Computed values

| formula | space group | functional | result |
|---|---|---|---|
| Ga2ZrI4Br2 | No. 12 | r2SCAN+rVV10 | field gradient Vzz (Br) 14.7 ×10²¹ V/m²; field gradient's asymmetry (Br) 0.07; quadrupole coupling size (Br) 110 MHz; highest NQR line (Br) 54.8 MHz |
| Nb2MoO8 | No. 1 | DFT-r2SCAN | field gradient Vzz (Mo) 8.65 ×10²¹ V/m²; field gradient's asymmetry (Mo) 0.99; quadrupole coupling size (Mo) 4.60 MHz; highest NQR line (Mo) 1.22 MHz |
| WCoPt2 | I4/mmm | DFT-r2SCAN | field gradient Vzz (W) 4.24 ×10²¹ V/m²; field gradient's asymmetry (W) 0.24; field gradient Vzz (Co) -4.01 ×10²¹ V/m²; field gradient's asymmetry (Co) 0.32; quadrupole coupling size (Co) 40.7 MHz; highest NQR line (Co) 8.63 MHz |
| BaHgIn3 | I4mm | DFT-r2SCAN | field gradient Vzz (Ba) 4.01 ×10²¹ V/m²; field gradient's asymmetry (Ba) 0.00; quadrupole coupling size (Ba) 22.9 MHz; highest NQR line (Ba) 11.4 MHz |
| SrSn(PO4)2 | C2/c | DFT-r2SCAN | field gradient Vzz (Sr) -5.19 ×10²¹ V/m²; field gradient's asymmetry (Sr) 0.51; quadrupole coupling size (Sr) 38.3 MHz; highest NQR line (Sr) 6.24 MHz; field gradient Vzz (Sn) -5.39 ×10²¹ V/m²; field gradient's asymmetry (Sn) 0.39 |
| LaGaBi2 | P4/mmm | r2SCAN+rVV10 | field gradient Vzz (La) -2.25 ×10²¹ V/m²; field gradient's asymmetry (La) 0.00; quadrupole coupling size (La) 11.2 MHz; highest NQR line (La) 2.40 MHz; field gradient Vzz (Ga) 5.60 ×10²¹ V/m²; field gradient's asymmetry (Ga) 0.00 |
| Ba2UO2(PO4)2 | P-1 | DFT-r2SCAN | field gradient Vzz (U) 81.7 ×10²¹ V/m²; field gradient's asymmetry (U) 0.31 |
| Y4RuPd | No. 15 | DFT-r2SCAN | field gradient Vzz (Ru) 14.3 ×10²¹ V/m²; field gradient's asymmetry (Ru) 0.62; quadrupole coupling size (Ru) 159 MHz; highest NQR line (Ru) 44.8 MHz; field gradient Vzz (Pd) -8.18 ×10²¹ V/m²; field gradient's asymmetry (Pd) 0.45 |
| LiBaCuF6 | No. 149 | DFT-r2SCAN | field gradient Vzz (F) 11.9 ×10²¹ V/m²; field gradient's asymmetry (F) 0.10 |
| V2Pd3 | No. 139 | DFT-r2SCAN | field gradient Vzz (V) 2.98 ×10²¹ V/m²; field gradient's asymmetry (V) 0.55; quadrupole coupling size (V) 3.75 MHz; highest NQR line (V) 0.779 MHz |
| Ba2CaSb2 | No. 14 | r2SCAN+rVV10 | field gradient Vzz (Ca) 1.27 ×10²¹ V/m²; field gradient's asymmetry (Ca) 0.16; quadrupole coupling size (Ca) 1.26 MHz; highest NQR line (Ca) 0.269 MHz |
| VCrP2 | No. 26 | DFT-r2SCAN | field gradient Vzz (V) 3.54 ×10²¹ V/m²; field gradient's asymmetry (V) 0.83; quadrupole coupling size (V) 4.45 MHz; highest NQR line (V) 0.883 MHz; field gradient Vzz (Cr) -0.87 ×10²¹ V/m²; field gradient's asymmetry (Cr) 0.51 |
| Ca3Rh2Pt2Ge4 | No. 71 | DFT-r2SCAN | field gradient Vzz (Rh) 4.17 ×10²¹ V/m²; field gradient's asymmetry (Rh) 0.02 |
| YPdSi3 | No. 107 | DFT-r2SCAN | field gradient Vzz (Y) 0.53 ×10²¹ V/m²; field gradient's asymmetry (Y) 0.00; field gradient Vzz (Pd) -1.65 ×10²¹ V/m²; field gradient's asymmetry (Pd) 0.00; quadrupole coupling size (Pd) 26.4 MHz; highest NQR line (Pd) 7.92 MHz |
| C7H9NO3 | No. 19 | r2SCAN+rVV10 | field gradient Vzz (N) -2.80 ×10²¹ V/m²; field gradient's asymmetry (N) 0.01; quadrupole coupling size (N) 1.39 MHz; highest NQR line (N) 1.04 MHz |
| AuAsSe | No. 14 | r2SCAN+rVV10 | field gradient Vzz (As) 14.9 ×10²¹ V/m²; field gradient's asymmetry (As) 0.10; quadrupole coupling size (As) 112 MHz; highest NQR line (As) 56.0 MHz; field gradient Vzz (Se) 22.1 ×10²¹ V/m²; field gradient's asymmetry (Se) 0.53 |
| Cs3Y3PuS8 | No. 166 | r2SCAN+rVV10 | field gradient Vzz (Cs) -15.3 ×10²¹ V/m²; field gradient's asymmetry (Cs) 0.45; quadrupole coupling size (Cs) 1.27 MHz; highest NQR line (Cs) 0.266 MHz; field gradient Vzz (Y) 2.76 ×10²¹ V/m²; field gradient's asymmetry (Y) 0.10 |
| Sr2MnZrO6 | Fm-3m | r2SCAN+U | field gradient Vzz (Sr) 0.00 ×10²¹ V/m²; field gradient Vzz (Mn) -0.005 ×10²¹ V/m²; field gradient's asymmetry (Mn) 0.00; quadrupole coupling size (Mn) 0.042 MHz; highest NQR line (Mn) 0.013 MHz; field gradient Vzz (Zr) -0.007 ×10²¹ V/m² |
| CaLaAuSe3 | No. 63 | r2SCAN+rVV10 | field gradient Vzz (Ca) -1.45 ×10²¹ V/m²; field gradient's asymmetry (Ca) 0.07; quadrupole coupling size (Ca) 1.43 MHz; highest NQR line (Ca) 0.307 MHz; field gradient Vzz (La) 2.08 ×10²¹ V/m²; field gradient's asymmetry (La) 0.43 |
| CaMg14Co | No. 6 | DFT-r2SCAN | field gradient Vzz (Ca) -1.34 ×10²¹ V/m²; field gradient's asymmetry (Ca) 1; quadrupole coupling size (Ca) 1.32 MHz; highest NQR line (Ca) 0.253 MHz; field gradient Vzz (Co) 2.62 ×10²¹ V/m²; field gradient's asymmetry (Co) 0.88 |
| Nd2Zn15Ge2 | R-3m | DFT-r2SCAN | field gradient Vzz (Ge) -6.73 ×10²¹ V/m²; field gradient's asymmetry (Ge) 0.00; quadrupole coupling size (Ge) 31.9 MHz; highest NQR line (Ge) 5.32 MHz |
| HfTaNb6 | No. 38 | DFT-r2SCAN | field gradient Vzz (Hf) -3.80 ×10²¹ V/m²; field gradient's asymmetry (Hf) 0.03; quadrupole coupling size (Hf) 310 MHz; highest NQR line (Hf) 66.4 MHz |
| TiBi2 | No. 70 | DFT-r2SCAN | field gradient Vzz (Ti) -3.43 ×10²¹ V/m²; field gradient's asymmetry (Ti) 0.23; quadrupole coupling size (Ti) 20.5 MHz; highest NQR line (Ti) 4.37 MHz |
| TlBaCu2Cl6 | No. 15 | r2SCAN+U+rVV10 | field gradient Vzz (Tl) 3.14 ×10²¹ V/m²; field gradient's asymmetry (Tl) 0.06; field gradient Vzz (Ba) 4.32 ×10²¹ V/m²; field gradient's asymmetry (Ba) 0.85; quadrupole coupling size (Ba) 24.7 MHz; highest NQR line (Ba) 13.7 MHz |